Simulation summary

1. neptunium rhodium germanide NpRh2Ge2 in I4/mmm, biaxially strained by +1.5% in the (110) plane, cell otherwise fixed: DFT-HSE06 magnetization M 0.9 Bohr magnetons per atom
2. InGaSbAs in Cm, at 2 GPa: DFT-PBEsol volume per atom 27 Å³ per atom